| crystal | space group | case | functional | remark | result |
|---|---|---|---|---|---|
| HfSiO4 (hafnium silicate) | #141 | Al_Si–Ti_Hf complex, charge -1, Cs symmetry, atom: the defect's Al, with 4 O as neighbours | r2SCAN meta-GGA | - | single-atom (Einstein) wavenumber (stiffest axis, with all other atoms held) 659 cm-1; single-atom (Einstein) wavenumber (middle axis, with all other atoms held) 514 cm-1; single-atom (Einstein) wavenumber (softest axis, with all other atoms held) 493 cm-1 |
| rhombohedral lanthanum aluminate | #167 | Hf_Al–N_O complex, charge 0, C1 symmetry, atom: the defect's N, with 1 Al, 1 Hf and 4 La as neighbours | r2SCAN meta-GGA | the structure changed as it relaxed | single-atom (Einstein) wavenumber (stiffest axis, with all other atoms held) 912 cm-1; single-atom (Einstein) wavenumber (middle axis, with all other atoms held) 419 cm-1; single-atom (Einstein) wavenumber (softest axis, with all other atoms held) 402 cm-1 |
| C | Fd-3m | Al on C's site next to N on C's site, charge -1, Cs symmetry, atom: the defect's N, with 2 C and 1 Al as neighbours | HSE06 at r²SCAN's lattice | - | single-atom (Einstein) wavenumber (stiffest axis, with all other atoms held) 1057 cm-1 |
| alpha-alumina | #167 | C_Al–C_Al complex, charge +4, Ci symmetry, atom: one of the defect's two C, with 3 O as neighbours | r2SCAN meta-GGA | - | single-atom (Einstein) wavenumber (stiffest axis, with all other atoms held) 1299 cm-1; single-atom (Einstein) wavenumber (middle axis, with all other atoms held) 1155 cm-1; single-atom (Einstein) wavenumber (softest axis, with all other atoms held) 739 cm-1 |
| 4H-silicon carbide | - | S_C–Ti_Si complex, 4H polytype, charge +1, Cs but nearly C3v symmetry, atom: the defect's S, with 3 Si and 1 Ti as neighbours | RPBE at r²SCAN's lattice | - | single-atom (Einstein) wavenumber (stiffest axis, with all other atoms held) 398 cm-1 |
| cubic scandium oxide | #206 | Al_Sc–N_O complex, charge 0, C1 symmetry, atom: the defect's N, with 1 Al, 3 Sc and 2 O as neighbours | PBEsol at r²SCAN's lattice | - | single-atom (Einstein) wavenumber (stiffest axis, with all other atoms held) 546 cm-1 |
| AlN (aluminum nitride) | - | Si_Al–Ti_Al complex, charge +1, C1 symmetry, atom: the defect's Si, with 4 N as neighbours | r2SCAN meta-GGA | - | single-atom (Einstein) wavenumber (stiffest axis, with all other atoms held) 573 cm-1; single-atom (Einstein) wavenumber (middle axis, with all other atoms held) 551 cm-1; single-atom (Einstein) wavenumber (softest axis, with all other atoms held) 537 cm-1 |
| CuAu-type In0.5Ga0.5As | - | Si_In–V_In complex, In and Ga in alternate (001) planes (the real alloy is mostly random), charge -1, Cs symmetry, atom: the defect's Si, with 4 As as neighbours | r2SCAN meta-GGA | a nearby empty level may soften the modes too much | single-atom (Einstein) wavenumber (stiffest axis, with all other atoms held) 333 cm-1; single-atom (Einstein) wavenumber (middle axis, with all other atoms held) 313 cm-1; single-atom (Einstein) wavenumber (softest axis, with all other atoms held) 308 cm-1 |
| ordered Hf0.5Zr0.5O2 | #7 | Si_Hf–V_O complex, polar orthorhombic phase, Hf and Zr in alternate (001) planes, charge 0, at a 3-fold site of O, C1 symmetry, atom: the defect's Si, with 3 O and 1 Hf as neighbours | RPBE at r²SCAN's lattice | the structure may be metastable in r2SCAN | single-atom (Einstein) wavenumber (stiffest axis, with all other atoms held) 482 cm-1 |
| Si2N2O | Cmc21 | B on Si's site next to N on O's site, charge +2, C1 symmetry, atom: the defect's B, with 3 N as neighbours | r2SCAN meta-GGA | the ground state's spin is unsure | single-atom (Einstein) wavenumber (stiffest axis, with all other atoms held) 1206 cm-1; single-atom (Einstein) wavenumber (middle axis, with all other atoms held) 913 cm-1; single-atom (Einstein) wavenumber (softest axis, with all other atoms held) 595 cm-1 |
| rutile SnO2 | P42/mnm | N on O's site next to interstitial H, charge 0, Cs symmetry, atom: the defect's H, with 1 N as neighbours | r2SCAN meta-GGA | - | single-atom (Einstein) wavenumber (stiffest axis, with all other atoms held) 3266 cm-1; single-atom (Einstein) wavenumber (middle axis, with all other atoms held) 1202 cm-1; single-atom (Einstein) wavenumber (softest axis, with all other atoms held) 924 cm-1 |
| cubic boron nitride | - | C_N–V_B complex, charge -1, nearly C3v symmetry, atom: the defect's C, with 3 B as neighbours | PBEsol at r²SCAN's lattice | - | single-atom (Einstein) wavenumber (stiffest axis, with all other atoms held) 967 cm-1 |
| monoclinic zirconia | #14 | F_i, charge -1, C1 symmetry, atom: the defect's F, with 3 Zr and 6 O as neighbours | r2SCAN meta-GGA | - | single-atom (Einstein) wavenumber (stiffest axis, with all other atoms held) 447 cm-1; single-atom (Einstein) wavenumber (middle axis, with all other atoms held) 386 cm-1; single-atom (Einstein) wavenumber (softest axis, with all other atoms held) 237 cm-1; single-atom (Einstein) wavenumber (stiffest axis, with all other atoms held, 72-site cell, one k-point) 447 cm-1 |
| HfO2 (hafnium oxide) | #29 | C_O–Sr_Hf complex, charge +1, at a 3-fold site of O, C1 symmetry, atom: the defect's C, with 2 O, 2 Hf and 1 Sr as neighbours | r2SCAN meta-GGA | - | single-atom (Einstein) wavenumber (stiffest axis, with all other atoms held) 900 cm-1; single-atom (Einstein) wavenumber (middle axis, with all other atoms held) 823 cm-1; single-atom (Einstein) wavenumber (softest axis, with all other atoms held) 463 cm-1 |
| GaN (gallium nitride) | - | P_N–Ga_i complex, charge +3, Cs symmetry, atom: the defect's P, with 5 Ga as neighbours | r2SCAN meta-GGA | - | single-atom (Einstein) wavenumber (stiffest axis, with all other atoms held) 428 cm-1; single-atom (Einstein) wavenumber (middle axis, with all other atoms held) 421 cm-1; single-atom (Einstein) wavenumber (softest axis, with all other atoms held) 384 cm-1 |
| alpha-quartz GeO2 | P3121 | N on O's site next to interstitial H, charge +1, C1 symmetry, atom: the defect's H, with 1 N as neighbours | r2SCAN meta-GGA | - | single-atom (Einstein) wavenumber (stiffest axis, with all other atoms held) 3140 cm-1; single-atom (Einstein) wavenumber (middle axis, with all other atoms held) 1093 cm-1; single-atom (Einstein) wavenumber (softest axis, with all other atoms held) 524 cm-1 |